Simulation summary

## 4H-GeC (space group P63mc), -2% biaxial strain in the (0001) plane
MACE-MPA-0 (machine-learned potential) results
lowest optical phonon at the zone centre (negative if imaginary): 103.7 cm⁻¹

## ScInN2 (space group R-3m, #166), -1% biaxial strain in the (10-10) plane
LAK results
calculated smallest direct gap: 3.238 eV